Simulation summary

clean (100) facet of TiC, ordered monolayer of the phosphonic acid C12H27O3P (R-PO(OH)2 → RPO3H* + ½ H2, R = dodecyl) by BEEF-vdW on rev-vdW-DF2 geometries (remark: this kind of calculation missed its lab check) -> packing density with the lowest energy per molecule among 3.06, 3.57 and 4.29 3.57 molecules/nm²